DFT results

* SnMn$_{3}$ [P6$_{3}$/mmc, no. 194], biaxial ε$_{∥}$ = +0.8%, (0001) plane: DFT-PBEsol strain perpendicular to the (0001) plane -0.445 %
* hexagonal delafossite CuScO$_{2}$, biaxial ε$_{∥}$ = +0.8%, (0001) plane: DFT-PBE strain perpendicular to the (0001) plane -0.428 %
* NiAs-type titanium arsenide, biaxial ε$_{∥}$ = +1.6%, (0001) plane: DFT-r2SCAN strain perpendicular to the (0001) plane -1.460 %
* delta-molybdenum mononitride [P6$_{3}$mc, no. 186], biaxial ε$_{∥}$ = -1.2%, (0001) plane: DFT-PBE strain perpendicular to the (0001) plane 0.710 %
* ordered Ba$_{0.25}$Sr$_{0.75}$F$_{2}$ [R-3m, no. 166], biaxial ε$_{∥}$ = -0.5%, (0001) plane: DFT-PBEsol strain perpendicular to the (0001) plane 0.450 %
* ordered Ga$_{0.5}$Al$_{0.5}$N [P3m1, no. 156], biaxial ε$_{∥}$ = +0.5%, (0001) plane: DFT-PBE strain perpendicular to the (0001) plane -0.238 %
* MoHfN$_{2}$ [P-3m1, no. 164], biaxial ε$_{∥}$ = -1.5%, (0001) plane: DFT-PBE strain perpendicular to the (0001) plane 0.764 %
* ordered W$_{0.5}$Mo$_{0.5}$N [P-6m2, no. 187], biaxial ε$_{∥}$ = +2%, (0001) plane: DFT-PBE strain perpendicular to the (0001) plane -1.330 %